Computed values

1. orthorhombic TiNbBO (Cmcm): GGA-PBE magnetic moment 0.0 μ_B/atom
2. orthorhombic RbMnZrF7 (Cmcm): GGA-PBE magnetic moment 0.0 μ_B/atom
3. In2TiBr6 (I4/m): r2SCAN+rVV10 magnetic moment 0.0 μ_B/atom
4. trigonal CsV2HS2 (P-3m1): r2SCAN+rVV10 magnetic moment 0.0 μ_B/atom
5. bcc columbium: r2SCAN meta-GGA magnetic moment 0.0 μ_B/atom
6. monoclinic NiPdS2 (Pm): GGA-PBE magnetic moment 0.0 μ_B/atom
7. MnReBr6 (P-31m): r2SCAN+U+rVV10 magnetic moment 0.0 μ_B/atom
8. tetragonal LiVH4 (P4/mmm): r2SCAN meta-GGA magnetic moment 0.0 μ_B/atom
9. hexagonal VNiSn (P63/mmc): r2SCAN meta-GGA magnetic moment 0.0 μ_B/atom
10. rhombohedral ZnGaSbTe (R3m): r2SCAN+rVV10 magnetic moment 0.0 μ_B/atom
11. monoclinic Cs2I5Br (Pm): HSE06 hybrid DFT magnetic moment 0.0 μ_B/atom
12. tetragonal CsZn4SbAs2 (P4/mmm): r2SCAN meta-GGA magnetic moment 0.0 μ_B/atom
13. monoclinic AgPdZr2F11 (C2/m): r2SCAN meta-GGA magnetic moment 0.0 μ_B/atom
14. TiCuGaGe (P4/nmm): r2SCAN+rVV10 magnetic moment 0.0 μ_B/atom
15. rhombohedral Ba2AsI (R-3m): r2SCAN+rVV10 magnetic moment 0.0 μ_B/atom
16. monoclinic CoFeO2 (P21/m): r2SCAN meta-GGA magnetic moment 0.0 μ_B/atom
17. Li2AuBi (Cmcm): GGA-PBE magnetic moment 0.0 μ_B/atom
18. monoclinic FeCrS3 (C2/m): r2SCAN meta-GGA magnetic moment 0.0 μ_B/atom
19. hexagonal Lu3Ni2Pb4 (P-6): r2SCAN meta-GGA magnetic moment 0.0 μ_B/atom
20. Mn2Co2RhSb (P-3m1): r2SCAN meta-GGA magnetic moment 1.7 μ_B/atom
21. Ta(BO3)(TeO3) (P3): GGA-PBE magnetic moment 0.0 μ_B/atom
22. tetragonal Zr4PtSi (P4/nbm): r2SCAN meta-GGA magnetic moment 0.0 μ_B/atom
23. tetragonal NiHfTaO6 (P42nm): GGA-PBE magnetic moment 0.1 μ_B/atom
24. brizziite (sodium metaantimonate): GGA-PBEsol magnetic moment 0.0 μ_B/atom